Calculated properties

Formula  Case  Functional  Remark  log10 of the reverse rate constant in s⁻¹ at 400 °C  log10 of the reactive sticking coefficient at 400 °C
bare W(110)  reaction MoF6 → MoF5* + F* at a full inhibitor layer of (dimethylamino)trimethylsilane (bound by SiMe3(NMe2) → SiC5H14N* + ½ H2; 2.0 per nm²), 1.48 nm² cell, gas at 10 Pa  transition-state theory on optB88-vdW//r²SCAN+rVV10  not checked against measurements; an unconfirmed saddle; the inhibitors move aside, over an unknown barrier; with estimated vibrations  6.8  0.0